We ran MS-PBEl on TlKIn2O2 (thallium potassium indium oxide) (space group Cm) and found that its density of states N(E) averaged over approximately E_F ± 0.2 eV is 0.111 states/eV per atom.